HSE06 predicts that the lithium manganese gallium oxide Li2Mn3GaO8 in R-3m, no. 166 (16 GPa) has a largest local spin magnetic moment μ_spin of 2.589 μ_B.

PBE+U gives the cesium gadolinium mercury selenide CsGdHgSe3 in Cmcm, no. 63 a largest local spin magnetic moment μ_spin of 6.870 μ_B.

r2SCAN predicts that SbFeO3 in R3c has a largest local spin magnetic moment μ_spin of 3.930 μ_B.

PBE+U gives La4MnFe3O12 in P-1 a largest local spin magnetic moment μ_spin of 4.220 μ_B.